First-principles data

LiAg (space group R-3m) | PBE | ρ0 × λ (∥ c) 10.31 10⁻¹⁶ Ω m²
AlNi (space group P4/mmm, #123) | revPBE | ρ0 × λ (∥ c) 7.532 10⁻¹⁶ Ω m²